First-principles data

At the DFT (PBEsol) level, an Y4HfN5(110) slab (I4/m) (10.7 Å thick) shows a DOS within ~0.2 eV of E_F of 0.188 states/eV per atom.

According to r2SCAN+SOC, a SrAu2Ge2(110) slab (P4/nmm) (6.7 Å thick) (remark: doubtful: it includes the strain energy of another functional's geometry) has a surface formation energy of 0.9 J/m^2.

According to MACE-MPA-0 (machine-learned potential), a lithium-for-indium substitution in InN (F-43m) (on 1 of 27 sublattice sites) has a substitution energy of 0.6 eV.

At the DFT (PBEsol) level, an indium-for-tin substitution in IrSnSe (P21/c) (on 1 of 12 sublattice sites) shows a substitution energy of 0.8 eV.

At the DFT (r2SCAN) level, a neutral nickel vacancy defect in NiAu7 (Fm-3m) (supercell of 32 atoms) shows a mean radial shift ⟨Δr⟩ of the defect's first neighbours (negative if inward) of 0.007 Å and a maximum host-atom displacement Δr_max of 0.007 Å.

At the r2SCAN+SOC level, a Rh5Cu(101) slab (P4/mmm) (7.8 Å thick) shows a DOS within ~0.2 eV of E_F of 1.496 states/eV per atom.

At the hybrid DFT (HSE06) level, a Ti6C5(110) slab (C2/m) (4.4 Å thick) shows a workfunction of 2.6 eV.

At the hybrid DFT (HSE06) level, a neutral Cd interstitial in Cs2Cd2SPo2 (C2/m) (28-atom cell, from the pure elements) (remark: doubtful: it includes the strain energy of another functional's geometry) shows a defect formation energy of 1.4 eV.

According to HISS, a MgRuNiGa(110) slab (F-43m) (8.4 Å thick) (remark: doubtful) has a DOS within ~0.2 eV of E_F of 0.389 states/eV per atom.

At the DFT (r2SCAN) level, Sn2Ge3STe4 (Cm) shows a threshold energy for strong absorption (10 per micrometer) of 1.134 eV, a 589 nm reflectivity of 57.75 %, a real refractive index (589 nm) of 4.677, an extinction coefficient κ (λ = 589 nm) of 3.472, a real refractive index (193 nm) of 1.207 and an extinction coefficient κ (λ = 193 nm) of 1.866.

At the DFT-LDA level, the (10-10) surface of UPdIn (P-62m) (6.2 Å film) shows a workfunction of 3.5 eV.

According to DFT (PBEsol), a MgNiO3(001) slab (Pnma) (4.9 Å thick) has a surface formation energy of 1.2 J/m^2.

According to DFT (PBEsol), the (110) surface of Mn5FeCo4 (P4/mmm) (7.9 Å film) (remark: doubtful) has a magnetic moment of 1.8 μB per atom.

At the hybrid DFT (HSE06) level, NaP3O8 (C2/m) shows an a of 7.579 Å, a lattice parameter b of 4.838 Å, a c of 7.495 Å, a density of 2.947 g cm⁻³, an average nearest-neighbour interatomic distance of 1.600 Å and an average distance d_avg from Na to the 2 nearest atoms of 2.374 Å.

At the DFT (r2SCAN) level, a neutral tantalum antisite on the silicon site in Ta4CoSi (I422) (supercell of 24 atoms) shows a mean radial shift ⟨Δr⟩ of the defect's first neighbours (negative if inward) of 0.073 Å and a maximum host-atom displacement Δr_max of 0.106 Å.

At the SevenNet-0 (machine-learned potential) level, a wolframite-type NiMoO4(001) slab (9.7 Å thick) (remark: not the ground state) shows a surface formation energy of 0.8 J/m^2.

At the HSEsol level, Mn3Co4Ga (I4/mmm) shows a computed band-gap energy of 0.0 eV.

At the DFT-LDA level, a Ga2Al3As3Sb2(100) slab (Imm2) (8.3 Å thick) (remark: doubtful: it includes the strain energy of another functional's geometry) shows a surface formation energy of 0.8 J/m^2.

At the DFT (PBEsol) level, TaNb5W4Mo2 (I4mm) shows an atomic volume of 16 Å3/atom.

At the DFT-LDA level, MnFeNi5Ga (Amm2) (remark: doubtful: it includes the strain energy of another functional's geometry) shows an enthalpy of formation of -0.1 eV atom⁻¹.

According to HSE12s, a thin film exposing the (101) face of Zr5Ga3 (~7 Å thick, outermost Ga replaced by In) has a workfunction of 3.9 eV.

At the r2SCAN+D3(BJ) level, a sheet of Hf4ZrS8Te2 (C2/m) (1 layer) shows a cleavage energy of 0.3 J/m^2.

According to DFT (PBEsol), Fe6NiPtB8 (C2) has an atomic volume of 8 Å3/atom.

According to optB88-vdW, Ru2AlGa3 (C2) (remark: doubtful: it includes the strain energy of another functional's geometry) has an enthalpy of formation of -0.4 eV atom⁻¹.

According to PBEsol+SOC, YbFe2Ge2 (I4/mmm) (remark: 4f moments left out) has a DOS within ~0.2 eV of E_F of 0.861 states/eV per atom, a largest single-site spin moment (m_max) of 1.209 Bohr magnetons and a maximum absolute local orbital moment of 0.033 Bohr magnetons.

According to TM, a thin film exposing the (001) face of Ni4Au2Si7 (~8 Å thick, outermost Ni replaced by Pd) has a workfunction of 4.9 eV.

According to BLYP, LaYInGa (P4mm) (remark: doubtful: it includes the strain energy of another functional's geometry) has an enthalpy of formation of -0.5 eV atom⁻¹.

At the PET-OMat-S (machine-learned potential) level, a neutral gallium antisite on the indium site (next to 2 As and 2 Sb) in In2Ga3AsSb4 (Imm2) (30-atom supercell, referenced to the pure elements) shows a defect formation energy of -0.1 eV.

At the DFT (r2SCAN) level, PtIn4Ga (P4/mmm) shows an a of 4.592 Å, a c of 6.568 Å, a density of 8.682 g cm⁻³, an average nearest-neighbour interatomic distance of 2.798 Å and an average distance d_avg from In to the 10 nearest atoms of 3.085 Å.

According to DFT (PBEsol), a Hf2Ni2Au(100) slab (P4/mbm) (10.4 Å thick) has a workfunction of 3.8 eV.

At the hybrid DFT (HSE06) level, a thin film exposing the (11-20) face of TiMoC (~8 Å thick, outermost Ti replaced by Hf) shows a DOS within ~0.2 eV of E_F of 0.436 states/eV per atom.

At the HISS level, a SbGaS2Te(010) slab (Cc) (9.3 Å thick) shows an electron affinity χ of 4.6 eV.